gas-phase abstraction Ru(EtCp)2 + OH → Ru(cyclo[C(CH2CH2)CHCHCHCH])(EtCp) + H2O / PW6B95-D3(BJ)//ωB97X-D3(BJ) (remark: the same calculation in ωB97M-V missed its lab check on transition metals' reaction enthalpies) / enthalpy of reaction at 298 K: -69.0 kJ/mol
addition reaction MoO₂Br₂ + HCHO → Mo(HCOO)(OH)Br₂ in the gas phase / r²SCAN-D4//ωB97X-D3(BJ) (remark: not checked against measurements) / enthalpy of reaction at 298 K: -20.2 kJ/mol
gas-phase reaction WF4 → WF3 + F / RPBE//PBE0-D3(BJ) / reaction enthalpy at 298 K: 506.2 kJ/mol
metathesis reaction SiH₃N(CH₃)₂ + SiCl₄ → SiH₂ClN(CH₃)₂ + SiHCl₃ in the gas phase / ωB97M-V//ωB97X-D3(BJ) (remark: not checked against measurements) / enthalpy of reaction at 298 K: -26.3 kJ/mol / ΔG_rxn (100 °C, 1 bar): -29.3 kJ/mol / ΔG_rxn (200 °C, 1 bar): -29.7 kJ/mol / ΔG_rxn (300 °C, 1 bar): -30.1 kJ/mol / ΔG_rxn (400 °C, 1 bar): -30.3 kJ/mol
the gas-phase silylation SiH2I2 + SiH4 → SiH3SiH2I + HI / CCSD(T)//ωB97X-D3(BJ) (remark: not checked against measurements) / enthalpy of reaction at 298 K: 74.0 kJ/mol
the gas-phase reaction Ga(iPr)3 → GaH(iPr)2 + propene / r²SCAN-D4//PBE0-D3(BJ) (remark: not checked against measurements) / reaction enthalpy at 298 K: 95.3 kJ/mol
gas-phase abstraction reaction of RhH(CO)₄ with CH₃ to give Rh(CO)₄ and CH₄ / CCSD(T)//ωB97X-D3(BJ) (remark: the same calculation in ωB97M-V missed its lab check on transition metals' reaction enthalpies) / enthalpy of reaction at 298 K: -143.6 kJ/mol
gas-phase reaction Zn(C2H5)F → ZnHF + C2H4 / PBE0-D3(BJ) (remark: not checked against measurements) / reaction enthalpy at 298 K: 120.1 kJ/mol / ΔS_rxn (298 K, 1 bar): 131 J/(mol K)
gas-phase reaction Ti(NMe2)(OMe)3 → TiH(OMe)3 + MeN=CH2 / PBE0-D3(BJ) (remark: not checked against measurements) / reaction enthalpy at 298 K: 197.0 kJ/mol / ΔS_rxn at 298 K and 1 bar: 162 J/(mol K)
gas-phase reaction Ta(NMe2)5 + SiH4 → TaH(NMe2)4 + SiH3(NMe2) / PBE0-D3(BJ) (remark: not checked against measurements) / reaction enthalpy at 298 K: 18.6 kJ/mol / ΔS_rxn at 298 K and 1 bar: 57 J/(mol K)
gas-phase reaction Al(C2H5)2(acac) → Al(C2H5)2 + acac, acac: acetylacetonate / optB88-vdW//PBE0-D3(BJ) (remark: not checked against measurements) / reaction enthalpy at 298 K: 556.7 kJ/mol
the gas-phase silylation SiH2Cl2 + SiHCl3 → SiH2ClSiCl3 + HCl / r²SCAN-D4//ωB97X-D3(BJ) (remark: not checked against measurements) / enthalpy of reaction at 298 K: 95.9 kJ/mol
gas-phase reaction Zr(N(CH3)2)4 + cyclo[OSiH2OSiH2] → Zr(OSiH2OSiH2N(CH3)2)(N(CH3)2)3, second reactant: a molecular model of a siloxane ring of two Si; surface modeled: silica / r²SCAN-D4//ωB97X-D3(BJ) (remark: not checked against measurements; the new group bends back onto the metal, which a surface may not allow) / enthalpy of reaction at 298 K: -193.9 kJ/mol
gas-phase reaction Al(CH3)ClI → Al(CH3)I + Cl / PBE0-D3(BJ) (remark: not checked against measurements) / reaction enthalpy at 298 K: 477.0 kJ/mol / ΔS_rxn (298 K, 1 bar): 123 J/(mol K)
the gas-phase reaction Al(C2H5)2I → Al(C2H5)2 + I / ωB97M-V//PBE0-D3(BJ) (remark: not checked against measurements) / reaction enthalpy at 298 K: 363.4 kJ/mol
the gas-phase abstraction RuCl2(CO)3 + H → RuCl(CO)3 + HCl / CCSD(T)//ωB97X-D3(BJ) (remark: the same calculation in ωB97M-V missed its lab check on transition metals' reaction enthalpies) / enthalpy of reaction at 298 K: -137.1 kJ/mol
the gas-phase protolysis TiF4 + CH3OH → Ti(CH3O)F3 + HF / ωB97M-V//ωB97X-D3(BJ) (remark: this method missed its lab check on transition metals' reaction enthalpies) / enthalpy of reaction at 298 K: 20.8 kJ/mol / ΔG_rxn (100 °C, 1 bar): 19.1 kJ/mol / ΔG_rxn (200 °C, 1 bar): 19.5 kJ/mol / ΔG_rxn (300 °C, 1 bar): 19.9 kJ/mol / ΔG_rxn (400 °C, 1 bar): 20.4 kJ/mol
gas-phase reaction CHCOH → CHCO + H / ωB97M-V//PBE0-D3(BJ) / reaction enthalpy at 298 K: 293.7 kJ/mol
the gas-phase reaction Al(CH3)2Br → Al(CH3)Br + CH3 / r²SCAN+rVV10//PBE0-D3(BJ) (remark: not checked against measurements) / reaction enthalpy at 298 K: 317.9 kJ/mol
gas-phase reaction Ir(CH2CHCHCH2)Cp → Ir(CH2CHCHCH2) + Cp / ωB97M-V//PBE0-D3(BJ) (remark: not checked against measurements) / reaction enthalpy at 298 K: 532.9 kJ/mol
the gas-phase ligand exchange Hf(N(CH3)2)4 + AlH3 → HfH(N(CH3)2)3 + AlH2(N(CH3)2) / PW6B95-D3(BJ)//ωB97X-D3(BJ) (remark: not checked against measurements) / enthalpy of reaction at 298 K: -6.4 kJ/mol
the gas-phase reaction SiH2I2 → SiHI2 + H / ωB97M(2)//PBE0-D3(BJ) (remark: not checked against measurements) / reaction enthalpy at 298 K: 365.7 kJ/mol
protonolysis reaction WO₂Cl₂(g) + CH₃OH(g) → WO₂(CH₃O)Cl(g) + HCl(g) / r²SCAN-D4//ωB97X-D3(BJ) (remark: the same calculation in ωB97M-V missed its lab check on transition metals' reaction enthalpies) / enthalpy of reaction at 298 K: -2.1 kJ/mol
gas-phase reaction cyclo[C(CH2CH3)(SiI3)CHCHCHCH] → EtCp + SiI3 / ωB97M-V//PBE0-D3(BJ) (remark: not checked against measurements) / reaction enthalpy at 298 K: 271.3 kJ/mol
the gas-phase reaction GeI4 + NH3 → GeI3(NH2) + HI / r²SCAN-D4//PBE0-D3(BJ) (remark: not checked against measurements) / reaction enthalpy at 298 K: 60.7 kJ/mol
gas-phase ligand exchange SiH3N(CH3)2 + Al(N(CH3)2)3 → SiH2(N(CH3)2)2 + AlH(N(CH3)2)2 / ωB97M-V//ωB97X-D3(BJ) (remark: not checked against measurements) / enthalpy of reaction at 298 K: 5.4 kJ/mol / ΔG_rxn (100 °C, 1 bar): 1.5 kJ/mol / ΔG_rxn (200 °C, 1 bar): 0.7 kJ/mol / ΔG_rxn (300 °C, 1 bar): 0.1 kJ/mol / ΔG_rxn (400 °C, 1 bar): -0.6 kJ/mol
the gas-phase reaction Al(CH3CH(CH2)CH3)F2 → AlHF2 + CH3C(CH2)CH3 / r²SCAN-D4//PBE0-D3(BJ) (remark: not checked against measurements) / reaction enthalpy at 298 K: 114.6 kJ/mol
TaCl₅ + CH₃CH(CH₃)OH → Ta(CH₃CH(CH₃)O)Cl₄ + HCl (protonolysis, gas phase) / PBE0-D3(BJ)//ωB97X-D3(BJ) (remark: the same calculation in ωB97M-V missed its lab check on transition metals' reaction enthalpies) / enthalpy of reaction at 298 K: -37.0 kJ/mol
gas-phase protolysis Cu(acac)2 + HI → Cu(acac)I + Hacac, Hacac: acetylacetone (enol), acac: acetylacetonate / ωB97M-V//ωB97X-D3(BJ) (remark: this method missed its lab check on transition metals' reaction enthalpies) / enthalpy of reaction at 298 K: -4.6 kJ/mol / ΔG_rxn (100 °C, 1 bar): -22.4 kJ/mol / ΔG_rxn (200 °C, 1 bar): -27.2 kJ/mol / ΔG_rxn (300 °C, 1 bar): -31.9 kJ/mol / ΔG_rxn (400 °C, 1 bar): -36.4 kJ/mol
the gas-phase reaction InMe2(NMe2) → InHMe2 + MeN=CH2 / PBE0-D3(BJ) (remark: not checked against measurements) / reaction enthalpy at 298 K: 120.6 kJ/mol / ΔS_rxn at 298 K and 1 bar: 170 J/(mol K)
the gas-phase protolysis Rh(CH2CHCH2)3 + HI → Rh(CH2CHCH2)2I + CH3CHCH2 / PBE0-D3(BJ)//ωB97X-D3(BJ) (remark: the same calculation in ωB97M-V missed its lab check on transition metals' reaction enthalpies) / enthalpy of reaction at 298 K: -85.1 kJ/mol
gas-phase reaction ZnI2 + H2O → ZnI(OH) + HI / PBE0-D3(BJ) (remark: not checked against measurements) / reaction enthalpy at 298 K: 116.9 kJ/mol / ΔS_rxn at 298 K and 1 bar: 16 J/(mol K)